{"formula": "bare TiN(100)", "case": "surface Ti atom (bonded to 5 N, and to O of the adsorbate; 0.1 Å below the adsorbate-free surface's top heavy atom; one of 4 alike) beside intact adsorbed Mo(CO)6, coverage 0.86 per nm²", "xc": "r²SCAN+rVV10", "shortest bond length Ti-N [Å]": 2.04, "longest bond length Ti-N [Å]": 2.12, "bond length Ti-O (to the adsorbate) [Å]": 2.45}